Computed values

## Cr₃B₄ (#71), neutral V_B center, under B-rich conditions, 4i site with fractional coordinates 0, 0, 0.43
r²SCAN results
defect formation enthalpy ΔHf: 1.59 eV